First-principles data

compound; space group; theory; reflectivity at 450 nm [%]; reflectivity at 550 nm [%]; reflectivity at 633 nm [%]; reflectivity at 650 nm [%]
YTi2Al20; Fd-3m; r2SCAN; 68; 71; 72; 72
As1 Li3 Pt2; I41/amd; r2SCAN; 54; 53; 51; 51
YNi2Sn; Fm-3m; r2SCAN; 38; 46; 57; 58
Al3 Pt2 Sr1; C2/m; r2SCAN; 45; 65; 70; 70
Co2 Si7 Zr3; P2/m; r2SCAN; 52; 55; 59; 60
Bi1 Ga1 In2; P4/mmm; r²SCAN+rVV10; 86; 85; 86; 86
Li1 Sn1 Tm1; P63mc; r2SCAN; 41; 50; 55; 55
MgRh2Al2; P4/mbm; r2SCAN; 48; 52; 54; 54
Y2Au3Zn; Fmmm; r2SCAN; 43; 65; 65; 65
PtSb; P21/m; r2SCAN; 58; 61; 61; 62
Ga7 Sn1; I4/mmm; r2SCAN; 92; 91; 91; 91
Be4 Ca2 Pt5; Fmmm; r2SCAN; 60; 65; 66; 67
ZrFe4Ni; F-43m; r2SCAN; 54; 60; 66; 66
Y3Se2S; Immm; r2SCAN; 27; 62; 73; 75
Ga5 Y1; Cmmm; r2SCAN; 75; 77; 78; 78
AcPdSbH; P3m1; r2SCAN; 35; 24; 17; 22
Br3 Ga1 La3; Pm-3m; r²SCAN+rVV10; 32; 34; 38; 39
Ca3 In2 Pd4; C2/m; r2SCAN; 47; 55; 58; 58
Ag1 Al2 Ba1 Sn1; I4mm; r2SCAN; 58; 57; 56; 55
C2 O4 Ti9; P-3c1; r2SCAN; 50; 49; 51; 52
Al8 Ni6 Zn1; R-3; r2SCAN; 37; 47; 47; 48
V4W3Mo; Pmmm; r2SCAN; 56; 57; 57; 57
ErFe4Al9Si6; P42/nmc; r2SCAN; 53; 55; 55; 54
Fe3 Si2 Y1; P63/mmc; r2SCAN; 46; 52; 55; 56